Compound; Symmetry; Theory; Remark; Result
LaCeO2Se; P3m1; DFT-HSE06; -; calculated smallest direct band-gap energy E_g,dir 2.73 eV
FeW₃(PO₄)₆; P1, No. 1; DFT-HSE06; -; calculated smallest direct band-gap energy E_g,dir 1.52 eV
PaOTeBr; R3m, No. 160; r²SCAN+rVV10; -; "calculated smallest direct band-gap energy E_g,dir 0.49 eV; calculated E_g^SOC 0.36 eV"
ordered Mg₀.₅Cd₀.₅Ga₂S₄; P4̄, No. 81; DFT-HSE06; -; "calculated smallest direct band-gap energy E_g,dir 3.55 eV; calculated E_g^SOC 3.54 eV"
Cs₂AcNp₂O₇; P2₁, No. 4; r²SCAN+U; -; "calculated smallest direct band-gap energy E_g,dir 1.62 eV; calculated E_g^SOC 1.38 eV"
C₁₆H₃₈Br₂N₂O₂; P1̄, No. 2; DFT-HSE06; -; "calculated smallest direct band-gap energy E_g,dir 6.59 eV; calculated E_g^SOC 6.37 eV"
CsTlSnCl₄; I4mm, No. 107; DFT-HSE06; -; "calculated smallest direct band-gap energy E_g,dir 2.22 eV; calculated E_g^SOC 2.02 eV; calculated spin-orbit-corrected direct band-gap energy 2.02 eV"
C₁₆H₁₄S₂; P1̄, No. 2; DFT-HSE06; -; "calculated smallest direct band-gap energy E_g,dir 4.23 eV; calculated E_g^SOC 4.23 eV"
KRhHCl₆; P1, No. 1; DFT-HSE06; -; calculated smallest direct band-gap energy E_g,dir 1.27 eV
KCaTbBr₆; P3̄1c, No. 163; DFT-HSE06; 4f levels left out; calculated smallest direct band-gap energy E_g,dir 5.74 eV
Ba₂MnTaO₆; I4/mmm, No. 139; GW (G0W0 from r²SCAN); -; "calculated smallest direct band-gap energy E_g,dir 2.50 eV; calculated E_g^SOC 2.23 eV; quasiparticle renormalization factor Z at the VBM 0.75; quasiparticle weight at the conduction band minimum 0.70"
KAu3S2; P-3m1; DFT-HSE06; -; "calculated smallest direct band-gap energy E_g,dir 2.60 eV; calculated E_g^SOC 1.78 eV; calculated spin-orbit-corrected direct band-gap energy 2.34 eV"